{"compound": "NbCrB₃", "space_group": "C2/m", "system": "2 + 2 superlattice", "method": "PBEsol", "density of states within about 0.4 eV of the Fermi energy [states/eV per atom]": 0.475, "spin polarization ratio near the Fermi energy [%]": 2.76, "maximum site-projected spin moment [Bohr magnetons]": 1.082}
{"compound": "Mn₂Ir₅Rh₅", "space_group": "Pmmm", "system": "1 + 1 superlattice", "method": "WC", "density of states within about 0.4 eV of the Fermi energy [states/eV per atom]": 1.034, "spin polarization ratio near the Fermi energy [%]": 22.62, "maximum site-projected spin moment [Bohr magnetons]": 2.624}
{"compound": "PtSiGe", "space_group": "P4/nmm", "system": "1 + 1 superlattice", "method": "PBEsol", "density of states within about 0.4 eV of the Fermi energy [states/eV per atom]": 0.368}
{"compound": "ScIr₂Ge", "space_group": "I4/mmm", "method": "LDA", "density of states within about 0.4 eV of the Fermi energy [states/eV per atom]": 0.261}
{"compound": "K₂FeRuO₆", "space_group": "Fm3̄m", "system": "1 + 1 superlattice", "method": "LAK", "remark": "doubtful", "density of states within about 0.4 eV of the Fermi energy [states/eV per atom]": 0.311, "spin polarization ratio near the Fermi energy [%]": -67.11, "maximum site-projected spin moment [Bohr magnetons]": 4.069}
{"compound": "TiW₂N", "space_group": "P4/nmm", "method": "TM", "density of states within about 0.4 eV of the Fermi energy [states/eV per atom]": 0.589}
{"compound": "ScTiGe", "space_group": "P4/nmm", "method": "optPBE-vdW", "density of states within about 0.4 eV of the Fermi energy [states/eV per atom]": 0.901}
{"compound": "Ta₅V₅Ru₂", "space_group": "Pmmm", "system": "1 + 1 superlattice", "method": "HISS", "density of states within about 0.4 eV of the Fermi energy [states/eV per atom]": 0.589}
{"compound": "TiWMn", "space_group": "I4mm", "method": "SCAN", "density of states within about 0.4 eV of the Fermi energy [states/eV per atom]": 0.454}
{"compound": "WNiRh", "space_group": "C2/m", "system": "2 + 2 superlattice", "method": "WC", "density of states within about 0.4 eV of the Fermi energy [states/eV per atom]": 0.707}
{"compound": "Heusler TiCo₂Si", "method": "v2-sregTM", "density of states within about 0.4 eV of the Fermi energy [states/eV per atom]": 0.254, "spin polarization ratio near the Fermi energy [%]": 91.50, "maximum site-projected spin moment [Bohr magnetons]": 1.047}
{"compound": "Ba₂MgCu₃Sb₂P₂", "space_group": "Pm", "system": "2 + 2 superlattice", "method": "LDA", "density of states within about 0.4 eV of the Fermi energy [states/eV per atom]": 0.233}
{"compound": "AgAu", "space_group": "Pmma", "system": "1 + 1 superlattice", "method": "r²SCAN-L", "density of states within about 0.4 eV of the Fermi energy [states/eV per atom]": 0.291}
{"compound": "LaYIr₂AlGa₂", "space_group": "Cm", "system": "2 + 2 superlattice", "method": "PBEsol", "density of states within about 0.4 eV of the Fermi energy [states/eV per atom]": 0.514}
{"compound": "CsCl-type RhAl", "method": "LDA", "density of states within about 0.4 eV of the Fermi energy [states/eV per atom]": 0.357}
{"compound": "ZrSe", "space_group": "Cmcm", "method": "LAK", "density of states within about 0.4 eV of the Fermi energy [states/eV per atom]": 0.367}
{"compound": "ZrRu2SiGe", "space_group": "P4/mmm", "system": "1 + 1 superlattice", "method": "AM05", "remark": "doubtful: the k-mesh, or the interpolation on it, may be too coarse", "density of states within about 0.4 eV of the Fermi energy [states/eV per atom]": 0.487}
{"compound": "MgCoPtSi₂", "space_group": "C2/m", "system": "1 + 1 superlattice", "method": "SCAN", "density of states within about 0.4 eV of the Fermi energy [states/eV per atom]": 0.467}
{"compound": "RhSnPb", "space_group": "Cmce", "system": "1 + 1 superlattice", "method": "WC", "density of states within about 0.4 eV of the Fermi energy [states/eV per atom]": 0.478}
{"compound": "MnFe₂Ge", "space_group": "P4/mmm", "method": "PBEsol", "density of states within about 0.4 eV of the Fermi energy [states/eV per atom]": 0.805, "spin polarization ratio near the Fermi energy [%]": -12.78, "maximum site-projected spin moment [Bohr magnetons]": 2.280, "E_MCA (positive: easy axis, negative: easy plane) [meV/atom]": -0.046, "magneto-crystalline anisotropy energy (MAE) per volume (positive values favour an easy axis) [MJ/m³]": -0.641, "μ_orb of the most magnetic element [Bohr magnetons]": 0.021}
{"compound": "CoMoAs₂", "space_group": "P6₃/mmc", "method": "PBEsol", "density of states within about 0.4 eV of the Fermi energy [states/eV per atom]": 0.458}
{"compound": "Sn2Bi2Te3Se3", "space_group": "Pm", "system": "1 + 1 superlattice", "method": "rev-vdW-DF2", "density of states within about 0.4 eV of the Fermi energy [states/eV per atom]": 0.427}
{"compound": "SrNiPtGe", "space_group": "P2/c", "system": "2 + 2 superlattice", "method": "SOGGA", "density of states within about 0.4 eV of the Fermi energy [states/eV per atom]": 0.527}
{"compound": "YLuNi₄Sb₂", "space_group": "P3̄m1", "system": "2 + 2 superlattice", "method": "MS-PBEl", "density of states within about 0.4 eV of the Fermi energy [states/eV per atom]": 0.601}